Computed values

We ran rev-vdW-DF2//r2SCAN+rVV10 on the reaction Ge2H6(g) + Cl* → GeH3* + GeH3Cl(g) (exchange with a surface group; the two bonds swap partners) at a surface Si atom on Cl-passivated Si(110) (1.25 nm² cell) (remark: not checked against measurements; includes the strain of a crowded layer) and found that its adsorption energy prior to reaction, negative for binding is -0.25 eV and its reaction energy ΔE, separated reactants → separated products is 0.13 eV.

We ran rev-vdW-DF2//r2SCAN+rVV10 on the ligand transfer F* + AlCl(CH3)2 → Cl* + AlF(CH3)2, which hands Cl to a top Si atom (originally bonded to 3 O and 1 F) on F-covered α-cristobalite SiO₂(101), 4.9 F per nm² (1.63 nm² cell) (remark: not checked against measurements) and found that its pre-reaction adsorption energy, negative for a bound state is -0.46 eV and its overall reaction energy, separated reactants to separated products is 0.24 eV.